Simulation summary

A15 IrTi3, iron-on-iridium substitution, 1 out of 8; DFT-PBE; electronic density of states near the Fermi level (within about 0.4 eV): 1.374 states/eV per atom; degree of spin polarisation around E_F: -0.15 %; total magnetization of the cell: 0.133 μB; highest spin magnetic moment among all atomic sites: 0.285 μB
PdNiSi2 in Pmn21, neutral Ni vacancy, 32-atom cell; vdW-DF; electronic density of states near the Fermi level (within about 0.4 eV): 0.286 states/eV per atom
Fe2MnNi5Pt4 in P4mm, gold-on-nickel substitution (next to 4 Fe, 4 Ni and 4 Pt), 20% Au-doped; WC; electronic density of states near the Fermi level (within about 0.4 eV): 0.879 states/eV per atom; degree of spin polarisation around E_F: -40.08 %; total magnetization of the cell: 13.64 μB; highest spin magnetic moment among all atomic sites: 3.412 μB
L12 Ni3Pd in Pm-3m; DFT (LDA); electronic density of states near the Fermi level (within about 0.4 eV): 1.526 states/eV per atom; degree of spin polarisation around E_F: -62.50 %; highest spin magnetic moment among all atomic sites: 0.732 μB
InAlAsSb in R3m, Se substituting for As, 25% Se; LAK; electronic density of states near the Fermi level (within about 0.4 eV): 0.383 states/eV per atom
Al12NbTiW2 in I4/mmm, neutral niobium on the tungsten site, 32-atom simulation cell; DFT-PBEsol; electronic density of states near the Fermi level (within about 0.4 eV): 0.273 states/eV per atom
LiSb in P4/mmm; SCAN (remark: doubtful); electronic density of states near the Fermi level (within about 0.4 eV): 0.332 states/eV per atom
ordered Sn0.5Ge0.5 in R-3m; PBE+D3(BJ); electronic density of states near the Fermi level (within about 0.4 eV): 0.074 states/eV per atom
Ni2Pd in P-3m1, neutral palladium vacancy, 27-atom simulation cell; DFT-PBEsol; electronic density of states near the Fermi level (within about 0.4 eV): 1.532 states/eV per atom; degree of spin polarisation around E_F: -61.65 %; total magnetization of the cell: 14.99 μB; highest spin magnetic moment among all atomic sites: 0.784 μB
As2BaMn2 in I4/mmm, strontium-on-barium substitution, 1 out of 5; DFT-PBEsol; electronic density of states near the Fermi level (within about 0.4 eV): 0.421 states/eV per atom; total magnetization of the cell: 0.000 μB; highest spin magnetic moment among all atomic sites: 3.133 μB
famatinite-type AsCu3Se4; DFT-PBEsol; electronic density of states near the Fermi level (within about 0.4 eV): 0.387 states/eV per atom
Al2InMgSi2 in Pmn2_1; PBE+D2; electronic density of states near the Fermi level (within about 0.4 eV): 0.334 states/eV per atom